Computed values

* Al₂As₂GaP [#156], Ge incorporated on the As sublattice (next to 4 Al), site fraction 1/8: PET-MAD-S 1.6+D3(BJ) (machine-learned potential) substitution energy 2.1 eV